DFT results

- amorphous In-Ga-Zn oxide (In:Ga:Zn = 3:2:1), O atom (bonded to 2 In and 1 Ga at 1.86 to 2.11 Å) (the higher in coupling of 2 such), defect-free, quenched sample 2: HSE06 on r2SCAN geometries (remark: such values missed their lab check; a learned potential made the glass) ¹⁷O quadrupole coupling constant (C_Q) 5.83 MHz
- amorphous Ta2O5 with 4.7 OH per nm², carrying the product of O-H* + Ru(EtCp)2 → O-Ru(EtCp)* + EtCpH, reaction Ru(EtCp)* + H2 → RuH* + EtCpH, 1.27 nm² cell: r2SCAN+rVV10 (remark: not checked against measurements; one patch of a glass that a learned potential made; other bonds change too; the slab has a lower form) reaction energy to the adsorbed products, relative to the separated reactants 0.19 eV
- isolated neutral Mg–Cs diatomic system, lowest electronic state found: scalar-relativistic r2SCAN highest occupied one-electron energy level at an internuclear separation of 1.8 Å -2.61 eV, highest occupied one-electron energy level at an internuclear separation of 2 Å -2.54 eV, highest occupied one-electron energy level at an internuclear separation of 2.2 Å -2.38 eV, highest occupied one-electron energy level at an internuclear separation of 2.4 Å -2.21 eV, highest occupied one-electron energy level at an internuclear separation of 2.6 Å -2.05 eV, highest occupied one-electron energy level at an internuclear separation of 2.8 Å -1.92 eV
- bare NiSi(010), in the setting Pnma, whose b is the shortest axis, C atom (bonded to H and 2 C, and to Si of the surface; one of 3 alike) of intact adsorbed aniline, coverage 0.89 per nm²: r2SCAN+rVV10 (remark: the thin slab distorts; the surface is metastable, as it has a lower form) C–H bond length 1.09 Å, shortest C–C bond length 1.44 Å, upper end of the C–C bond-length range 1.50 Å, length of the C-Si bond to the substrate 2.02 Å, z coordinate relative to the highest non-hydrogen atom of the slab without adsorbate 2.0 Å
- gaseous GeCl2(PH3), name: dichloro(phosphine)germanium: ωB97M-V//ωB97X-D3(BJ) proportion of Ge 4p character in the extra electron's orbital at the fragmented anion geometry 80 %, proportion of Cl 3p character in the extra electron's orbital at the fragmented anion geometry 11 %, r.m.s. radius of the captured electron's orbital in the anion after dissociation 2.0 Å
- Cl substituting for Si at the Σ9 (221)[1-10] symmetric tilt grain boundary in fluorite CoSi2, 0.79 solute atoms per nm²: LAK + Landauer transport (remark: the same calculation in r2SCAN missed its lab check on pure metals' clean boundaries; may not be converged) solute contribution to the specific grain boundary resistance -0.040 fΩ m², ASR (area-specific resistance) 2.02 fΩ m², mean electron reflectance 61.9 %, Landauer conductance per unit area 0.3068 ×10¹⁵ S/m²
- *MoOF₃ → *MoOF₂ + *F over Mo(111): optB88-vdW//rev-vdW-DF2 (remark: this method puts whole depositions too far uphill) reaction energy with each species adsorbed separately -0.53 eV
- the gas-phase dissociative ionization e⁻ + CoF(CO)2 → CoF(CO) + CO⁺ + 2 e⁻: B2GP-PLYP-D3(BJ)//ωB97X-D3(BJ) (remark: not checked against measurements; spin-contaminated) reaction threshold energy from thermochemistry at 0 K 14.61 eV
- dissociation of gaseous MgF(OH) into MgF and OH: PBE0-D3(BJ)//ωB97X-D3(BJ) (remark: not checked against measurements) bond cleavage energy at 0 K 4.38 eV
- SiMe3Cl adsorbed on TiN(111), with a full layer of O in the places of the next N, coverage 1.08 per nm², intact: r2SCAN+rVV10 (remark: not checked against measurements; an idealized termination) Ead (negative values indicate attraction to the surface) -0.40 eV
- hydroxylated α-cristobalite SiO₂(101) with 4.9 single silanols per nm², reaction O-Hf(C5H5)(NMe2)2* → O-Hf(C5H5)(NMeCH2)* + HNMe2 (hydrogen transfer between ligands; following O-H* + HfCp(NMe2)3 → O-Hf(C5H5)(NMe2)2* + HNMe2; the grafted Hf is bonded to one O of the surface), 1.63 nm² cell: RPBE//r2SCAN+rVV10 (remark: not checked against measurements) reaction energy to the separated products at the best site found 1.27 eV, E_rxn, adsorbed final state, no desorption 0.80 eV
- gaseous RhCp(cod), name: (1,5-cyclooctadiene)(cyclopentadienyl)rhodium: ωB97X-D3(BJ) shortest centre–ligand Rh–C bond distance 2.091 Å, max. central atom-ligand distance d(Rh-C) 2.289 Å, Cp-Rh-cod angle 179 degrees
- Al₃Sc [Pm3̄m], substitutional Zn on the Sc site: DFT (PBEsol) (remark: not checked against measurements) formation energy relative to the most stable Zn site in the extreme Al-rich limit, where a native defect has zero formation energy 0.11 eV, formation energy relative to the most stable Zn site in the extreme Sc-rich limit, where a native defect has zero formation energy 3.48 eV, ΔEf relative to the most stable Zn site (midpoint chemical potentials) 1.79 eV
- gas-phase oxygen atom transfer (OAT) reaction of Co(CO)₂(NO) with N₂O forming CoO(CO)₂(NO) and N₂: r2SCAN-D4 on a saddle from the learned potential OrbMol-v2 (remark: not checked against measurements; DFT didn't confirm this saddle; spin-contaminated) singlet TS electronic energy with respect to the isolated reactants 137.4 kJ mol⁻¹, transition-state electronic energy relative to the separated reactants (triplet path, step 2 of 2) 100.2 kJ/mol
- (0001) face of beta-Si₃N₄ bearing 6.0 NH₂ and 6.0 NH species per square nanometre, O atom (in C5HF6O2, which has no bond to the surface; bonded to C; accepting an H bond from N; one of 2 alike) of reacted hexafluoroacetylacetone (enol) (split into C5HF6O2 (with no bond to the surface) and H (on N)), coverage 0.67 per nm²: r2SCAN+rVV10 (remark: other products may be lower) O–C bond length 1.24 Å, H···A contact length of the accepted hydrogen bond (D = N) 2.08 Å, z coordinate relative to the highest non-hydrogen atom of the slab without adsorbate 2.0 Å
- vacuum-separated ZrO₂ (111) slab containing 5 cation layers and constructed from the monoclinic structure (space group P21/c), with 2 H2O taken up on each face per 49 Å² cell: PBEsol on r2SCAN+rVV10 geometries (remark: not checked against measurements) total energy referenced to the bulk monoclinic (P21/c) crystal and isolated H₂O molecules at T = 0 K 87.1 meV per cation
- pristine cobalt (0001) substrate, Cl atom (in Cl2MoO; bonded to Mo, and to Co of the surface) of reacted MoOCl4 (split into Cl2MoO (on Co) and 2 × Cl (on Co)), coverage 1.19 per nm²: PBEsol ΔSCF on r2SCAN+rVV10 geometries (remark: not checked against measurements; other products may be lower) Cl 2p3/2 core-electron binding energy shift (ΔCEBE) relative to Cl bound to Mo in an isolated MoOCl₄ molecule once the adsorbate-free substrate's work function is added -1.95 eV
- In-Ga-Zn oxide (amorphous, 1:1:2 metal atomic ratio), O atom (bonded to 1 In, 1 Ga and 2 Zn; 2.98 Å from the defect) at interstitial H (charge -1; as H on metal; nearest metals Ga at 1.6 Å, Zn at 2.1 Å, Zn at 3.0 Å, In at 3.2 Å and Zn at 3.3 Å): DFT (r2SCAN) (remark: such values missed their lab check; a learned potential made the glass; usually not the lowest form at this charge; includes a lasting rearrangement of the glass) ¹⁷O quadrupole coupling constant (C_Q) 2.41 MHz, quadrupolar asymmetry parameter ηQ 0.41
- gaseous methoxytrimethylsilane (SiMe3(OMe)), C atom (bonded to 3 H and O), isolated molecule: r2SCAN+rVV10 shortest C-H bond distance 1.09 Å, longest C–H bond length 1.10 Å, C–O bond length 1.41 Å
- amorphous InGaZnO₄ generated with a cooling rate of 270 K/ps, In atom (bonded to 6 O; 3.38 Å from the defect) at an O vacancy holding two H (charge 0; as two H on metals; the missing O was bonded to 1 In, 1 Ga and 2 Zn; nearest metals Ga at 1.9 Å, Zn at 2.1 Å, Zn at 3.1 Å, In at 3.3 Å and In at 3.4 Å): DFT (r2SCAN) (remark: not checked against measurements; a learned potential made the glass; includes a lasting rearrangement of the glass; with the core hole its sign may differ) In 1s XPS binding energy shift (initial-state approximation) referenced to the mean of all In sites in the defect-free film 0.21 eV, initial-state contribution to the In 1s binding energy shift, referenced to the same atom with no defect present 0.07 eV
- bare W(110), H2 adsorbed on a full inhibitor layer of butanethiol (bound by BuSH → C4H9* + S* + ½ H2; 2.7 per nm²), 1.48 nm² cell, gas at 10 Pa: transition-state theory on rev-vdW-DF2//r2SCAN+rVV10 (remark: r2SCAN+rVV10 missed its lab check on layers' densities and losses) log10 of the equilibrium fractional coverage of the molecular (non-dissociated) precursor state at 250 °C, ignoring its reactions -7.0
- P-site-doped InP (F-43m) with 7.3×10²⁰ S atoms per cm³ (3.7% of that sublattice), periodic array of neutral dopants, at the undoped r2SCAN+rVV10 lattice, no spin-orbit coupling: LAK on r2SCAN geometries (remark: not checked against measurements) dopant-induced shift of the lowest CBM sublevel -0.164 eV, spectral weight of the lowest level of the split conduction band edge 89 %, shift of the second-lowest split CBM level upon doping 0.461 eV, Bloch spectral weight of the next-to-lowest level of the split CB edge 10 %
- an α-In2Se3-type monolayer of In2Se3, relaxed from a polar start, fourfold metal below and sixfold above: DFT (LDA) (remark: not checked against measurements; another form is lower than the polar one) lattice constant 3.984 Å, vertical distance between the topmost and bottommost atoms 6.70 Å, height of the middle anion above the metals' mean 0.426 Å, 2D sheet polarization normal to the plane (positive toward the top) -11.19 pC/m, step in the planar-averaged electrostatic potential, upper vacuum minus lower -1.264 V
- gaseous SiMe2(nPr), name: dimethyl(propyl)silicon: ωB97M-V//ωB97X-D3(BJ) Si-centred 3p character of the orbital holding the additional electron in the structurally relaxed anion 60 %, Si-centred 3s character of the orbital holding the additional electron in the structurally relaxed anion 19 %, H-centred 1s character of the orbital holding the additional electron in the structurally relaxed anion 9 %, C-centred 2p character of the orbital holding the additional electron in the structurally relaxed anion 6 %, r_rms (added-electron orbital, anion at its optimized geometry) 2.0 Å
- amorphous indium-gallium oxide (1:1 In:Ga), O atom (bonded to 3 In and 1 Ga; 3.99 Å from the defect) at an O vacancy (charge 0; the missing O was bonded to 1 In and 2 Ga; nearest metals Ga at 1.7 Å, Ga at 1.7 Å, In at 2.5 Å, In at 2.9 Å and Ga at 3.2 Å): HSE06 on r2SCAN geometries (remark: such values missed their lab check; a learned potential made the glass) ¹⁷O quadrupole coupling constant (C_Q) -1.86 MHz
- AlMe3 adsorbed on bare amorphous Al2O3, coverage 0.90 per nm², reacted: split into AlC2H6 (on Al and O) and CH3 (on Al), 1 Al-C bond opened: HSE06-D3//r2SCAN+rVV10 (remark: not checked against measurements; one small patch, and a learned potential made the glass; counts from the monomer, though the vapour can be largely dimers; other products may be lower) reactive adsorption energy E_ads vs. gas-phase adsorbate (more negative = stronger binding) -3.21 eV
- binding of the C₃H₆NO₂⁻ anion to [Cu(H₂O)₆]²⁺ yielding [Cu(C₃H₆NO₂)(H₂O)₃]⁺ + 3 H₂O in water, ligand, in any protonation state: L-alaninate: ωB97M-V/SMD//B3LYP-D4 with 12 explicit outer waters (remark: this method missed its lab check; the method's mean absolute error on like measurements is 1.8 log units) lg K for complex formation at 25 °C 11.5, ΔrG⦵(25 °C) -65.9 kJ mol⁻¹
- reaction [Al(N(CH3)2)3]2(g) + 1/2 [RhCl3]2(g) → RhAl(s) + AlCl3(g) + 6 CH3NCH2(g) + 3 H2(g): r2SCAN+rVV10//rev-vdW-DF2 (remark: this method missed its lab check, putting depositions too far uphill) E_elec(products) − E_elec(reactants) 4.55 eV, ΔG at 200 °C with each gas at 1 bar -2.83 eV, ΔG at 300 °C with each gas at 1 bar -4.13 eV, ΔG at 400 °C with each gas at 1 bar -5.43 eV
- the reaction cyclo[CH(SiI)CHCHCHCH]* → (Cp)* + SiI* on Si-terminated Mo3Si(110): harmonic transition-state theory on r2SCAN+rVV10//rev-vdW-DF2 (remark: the same calculation in rev-vdW-DF2 missed its lab check on barriers; the barrier may be far too high, as the path may not begin at the reactant's lowest pose; no saddle was found on the path) log10 of the forward rate coefficient in s⁻¹ at 200 °C 6.6, log10 of the forward rate coefficient in s⁻¹ at 300 °C 7.9, log10 of the forward rate coefficient in s⁻¹ at 400 °C 8.8, log₁₀(k_−1/s⁻¹), reverse step, per site with θ = 1 for each reacting adsorbate, T = 300 °C 7.3
- gaseous RhHCl2, name: dichlorohydridorhodium: binary-encounter-Bethe (BEB) theory on Hartree-Fock orbitals with an ωB97M-V threshold (remark: not checked against measurements; Hartree-Fock's electronic state may differ from DFT's; a ground state's spin is unsure) total cross section for ionization by electron impact at 12 eV 0.121 Å², total cross section for ionization by electron impact at 15 eV 1.32 Å², total cross section for ionization by electron impact at 20 eV 3.84 Å², total cross section for ionization by electron impact at 30 eV 7.33 Å², total cross section for ionization by electron impact at 50 eV 10.2 Å², total cross section for ionization by electron impact at 70 eV 10.8 Å²
- gas-phase dissociative ionization e⁻ + LaMeCl2 → LaMeCl⁺ + Cl + 2 e⁻: ωB97M-V//ωB97X-D3(BJ) (remark: not checked against measurements) reaction threshold energy from thermochemistry at 0 K 10.90 eV
- gas-phase reaction BCl2(SMe) → BCl2 + SMe: ωB97M(2)//PBE0-D3(BJ) (remark: not checked against measurements) BDE at 298 K 435.9 kJ mol⁻¹